crystal & space group & system & theory & surface energy [J/m2] \\
\hline
ScPd2Hg & Fm-3m & (110) surface & r²SCAN+rVV10 & 1.41 \\
rocksalt tin arsenide & Fm-3m & (210) facet & r2SCAN meta-GGA & 0.51 \\
BaPd2 & P6/mmm & (10-11) surface & GGA-PBE & 0.70 \\
zirconium tin carbide MAX phase & - & (0001) facet & r²SCAN+rVV10 & 2.17 \\